Benchmark for DyBe13 (Fm-3c)

Density. Calculations give 3.52 g/cm³ with DFT (r2SCAN). In the lab it is 3.459 g/cm³ (X-ray density).